DFT results

We ran DFT-r2SCAN on the (10-10) surface of Y3NiIn5 in P-62m (6.4 Å film) and found that its work function Φ is 3.75 eV.
When a (11-20) film of SrLaZn2Si2 (about 8 Å thick (on the ordered crystal's own axes), with Y for the outermost La) is calculated with DFT-PBEsol, the work function Φ is 3.56 eV.
We ran r²SCAN+SOC on the Zr2AuAl2 (100) surface in No. 127 (19.7 Å thick layer) and found that its work function Φ is 3.79 eV.
When the (100) surface of AgCu2Al2 in P4/mbm (10.7 Å film) is calculated with OFR2, the work function Φ is 4.42 eV.
When a (010) film of PtPd4Bi (about 8 Å thick (on the ordered crystal's own axes), with Zn for the outermost Pd) is calculated with DFT-HSE06 (remark: doubtful), the work function Φ is 3.99 eV.
We ran DFT-PBEsol on the FePd3Cu (100) surface in No. 63 (5.8 Å thick layer) and found that its work function Φ is 4.91 eV.
When the (100) surface of Mn5Co in Cmmm (3.5 Å film) is calculated with DFT-PBEsol, the work function Φ is 3.87 eV.
When the (100) surface of Nb6WRh in I4/mmm (11.4 Å film) is calculated with r²SCAN+SOC, the work function Φ is 4.38 eV.
When the W5Mo3 (10-10) surface in No. 155 (10.2 Å thick layer) is calculated with DFT-HSE06, the work function Φ is 4.40 eV.
When the Sr2Pd2Ga (100) surface in No. 43 (5.1 Å thick layer) is calculated with SG4, the work function Φ is 2.68 eV.
When the (100) surface of YRhBi2 in P4/nmm (4.5 Å film) is calculated with DFT (LDA), the work function Φ is 4.32 eV.
We ran DFT-PBEsol on a thin film exposing the (110) face of MgCo3Al2 (~8 Å thick, outermost Al replaced by Ga) and found that its work function Φ is 4.49 eV.
When the Ba5CaMg4 (101) surface in No. 123 (12.7 Å thick layer) is calculated with DFT-PBEsol, the work function Φ is 2.72 eV.
We ran DFT-PBEsol on the (110) surface of Y2HfP3 in I4/mmm (13.6 Å film) and found that its work function Φ is 3.56 eV.
When the (001) surface of Pd2Ag5 in C2/c (3.7 Å film) is calculated with DFT-HSE06 (remark: doubtful), the work function Φ is 4.01 eV.
We ran SOGGA on the HfZr2Zn3 (110) surface in No. 123 (7.0 Å thick layer) and found that its work function Φ is 4.16 eV.
When the (101) surface of Y3Ru2Zn in P4/mmm (12.9 Å film) is calculated with DFT-HSE06, the work function Φ is 3.33 eV.
We ran DFT-r2SCAN on the FePtCu2 (100) surface in No. 119 (7.4 Å thick layer) and found that its work function Φ is 4.74 eV.
When Al incorporated on the Pt sublattice (next to 6 S) in a sheet of Pt3SeS5 (1 out of 9) is calculated with DFT-HSE06 (remark: doubtful), the work function Φ is 6.53 eV.
When the (101) surface of GdCo2B2 in I4/mmm (9.9 Å film) is calculated with PBEsol+U, the work function Φ is 4.86 eV.
When the (100) surface of BaInSb in Pnma (8.2 Å film) is calculated with WC, the work function Φ is 3.39 eV.
When the VW4Si10 (010) surface in No. 69 (7.8 Å thick layer) is calculated with N12, the work function Φ is 4.21 eV.
When the Hf2MoPd (110) surface in No. 225 (6.9 Å thick layer) is calculated with mTASK, the work function Φ is 3.68 eV.
We ran N12 on a thin film exposing the (010) face of RbCo3O6 (film thickness ~13 Å, plane indexed on the ordered lattice) and found that its work function Φ is 5.55 eV.